DFT results

## cobalt at the (21-31) twin interface in hexagonal close-packed ruthenium, 1.07 solute atoms per nm²
RPBE results
remark: the same calculation in r2SCAN missed its lab check
segregation energy from its most stable site in bulk Ru (negative if bound) (most stable site): -0.42 eV

## Zn diffusion along the coincidence interface of Ru(0001) with O-terminated α-quartz SiO2(0001), matched at 13:4 surface cells, rotated by 13.9°, SiO2 strained by -0.9% and -0.9%
DFT (PBEsol) results
remark: the same calculation in r2SCAN missed its lab check; an idealized interface; metastable, as the host can rebuild around the defect
segregation energy from its most stable site in bulk Ru (negative if bound): -1.23 eV